Crystal & System & Theory & Remark & Substitution energy (N taken from gaseous NH3 minus 3/2 H2, Si returned to solid Si) [eV] & Segregation energy (from the like site 4.1 Å deep, negative if this site is favored) [eV] \\
\hline
one N atom replacing one Si atom 0.4 Å under the Si-terminated (10$\bar{1}$2) face of NbSi$_{2}$ & N moves off-site on relaxation & r²SCAN+rVV10 on rescaled rev-vdW-DF2 geometries & the same calculation in rev-vdW-DF2 missed its lab check on pure metals & 1.21 & -2.03 \\